Calculated properties

## BeCuGaTe3 (space group Cm)
PBEsol results
bulk elastic modulus: 57 GPa

## ordered Sn0.25Ge0.125Si0.625 (space group No. 156)
GFN1-xTB (tight binding) results
bulk elastic modulus: 68 GPa

## SbScO3 (space group No. 160)
r²SCAN results
bulk elastic modulus: 88 GPa

## HfZrCo2Zn intermetallic (space group No. 44)
PBEsol results
bulk elastic modulus: 162 GPa

## Cd8SeTe7 (space group P-4m2)
PET-OMat-S (machine-learned potential) results
bulk elastic modulus: 35 GPa

## BSi2Sb (space group No. 122)
PBEsol results
bulk elastic modulus: 97 GPa

## yttrium scandium antimonide (YScSb) (space group No. 129)
MACE-MPA-0 (machine-learned potential) results
bulk elastic modulus: 71 GPa

## Os2Ca2SiGeC (space group No. 8)
PET-OMat-S (machine-learned potential) results
bulk elastic modulus: 97 GPa

## Ti2PtNiAl2 intermetallic (space group No. 187)
PET-OMat-S (machine-learned potential) results
bulk elastic modulus: 146 GPa

## Hg3Se2Te (space group No. 5)
PBEsol results
bulk elastic modulus: 29 GPa

## LuHI (space group No. 166)
rVV10 results
bulk elastic modulus: 35 GPa

## ordered Sn0.2Ge0.8 (space group No. 160)
GFN1-xTB (tight binding) results
bulk elastic modulus: 65 GPa

## Ti3InGa2 intermetallic (space group No. 123)
PBEsol results
bulk elastic modulus: 121 GPa

## barium gallium silicide (BaGa3Si) (space group No. 107)
PET-MAD-S 1.6 (machine-learned potential) results
bulk elastic modulus: 53 GPa

## Y3PS2 (space group No. 71)
PBEsol results
bulk elastic modulus: 99 GPa

## zirconium tantalum silicide (ZrTaSi) (space group No. 74)
PBEsol results
bulk elastic modulus: 167 GPa